Calculated properties

Crystal; System; Theory; Remark; Result
pristine Cu2O (111) facet; "C atom (in C4H10Ga; bonded to 2 H, C and Ga; one of 2 alike) of reacted GaEt3 (split into C4H10Ga (on O) and C2H5CuO (with CuO from the slab, with no bond to the surface)), coverage = 0.81/nm2"; r2SCAN+rVV10; "another termination may be more stable; the surface is metastable, as it has a lower form; includes a rearrangement of the slab; other products may be lower"; "shortest C-H bond distance 1.09 angstrom; C-H bond length (max) 1.10 angstrom; C-C bond distance 1.53 angstrom; bond length d(C-Ga) 1.98 angstrom; vertical distance above the highest heavy atom of the adsorbate-free surface 2.1 angstrom"
clean W(110); C atom (bonded to 2 H, N and C, and to W of the surface) of intact adsorbed Hf(NEtMe)4, coverage = 0.67/nm2; r2SCAN+rVV10; -; "shortest C-H bond distance 1.09 angstrom; C-H bond length (max) 1.14 angstrom; bond length d(C-N) 1.47 angstrom; C-C bond distance 1.52 angstrom; C–W bond length to the surface 2.73 angstrom; vertical distance above the highest heavy atom of the adsorbate-free surface 2.6 angstrom"
α-cristobalite SiO2(101) with 4.9 OCH3 per nm²; "surface C atom (bonded to 3 H, and to N of the adsorbate; 0.5 Å above the adsorbate-free surface's top heavy atom) beside reacted aniline (split into C7H9N (with CH3 from the slab, with no bond to the surface) and H (on O)), coverage 0.61 per nm²"; r2SCAN+rVV10; other products may be lower; "shortest C-H bond distance 1.09 angstrom; C-H bond length (max) 1.10 angstrom; d(C–N_ads) 1.46 angstrom"
hydroxylated α-Al2O3(0001) surface with 15.3 bridging OH groups per nm²; "C atom (in a molecule with no bond to the surface; bonded to 3 H and C) of intact adsorbed HexSH, coverage = 0.73/nm2"; r2SCAN+rVV10; -; "shortest C-H bond distance 1.09 angstrom; C-H bond length (max) 1.10 angstrom; C-C bond distance 1.52 angstrom; vertical distance above the highest heavy atom of the adsorbate-free surface 3.1 angstrom"